First-principles data

Task: estimate the HSE06 hybrid DFT result for Be on B's site next to a vacancy of B in h-BN in P63/mmc (at the measured lattice, charge -1, spin 1/2, about C1 symmetry).
Answer: integrated spin density summed over all B sites 0.03 electrons, integrated spin density summed over all Be sites 0.00 electrons and integrated spin density summed over all N sites 0.97 electrons

Task: estimate the DD-PBE0 on HSE06 geometries result for the K_i-B_Si associate in low quartz (SiO2) (charge state +1, total spin 1/2, approximate point group C1).
Answer: integrated spin density summed over all B sites 0.00 electrons, integrated spin density summed over all K sites 0.00 electrons, integrated spin density summed over all O sites 1.01 electrons and integrated spin density summed over all Si sites 0.00 electrons